Crystal & Symmetry & Theory & Formation energy [eV/atom] \\
\hline
ScHfPb & P4/nmm, No. 129 & DFT (PBEsol) & -0.34 \\